DFT results

Task: estimate the transition-state theory on r2SCAN+rVV10 result for the reaction Hf(NEtMe)4 → HfC12H32N4(H)* (in which the surface's O-H bond parts, with what it took from the surface in brackets; Hf(NEtMe)4 = tetrakis(ethylmethylamido)hafnium) at a full inhibitor layer of (dimethylamino)trimethylsilane (bound by SiMe3(NMe2) + H* → SiC3H9* + C2H7N; 2.5 per nm²) on amorphous HfO2 with 6.7 OH per 100 Å² of surface (cell footprint 1.19 nm², gas pressure set to 10 Pa) (remark: not checked against measurements; an unconfirmed saddle; one patch of a glass that a learned potential made; with estimated vibrations).
Answer: log10(r_fwd / s⁻¹) per site at 250 °C, reverse reaction neglected -1.5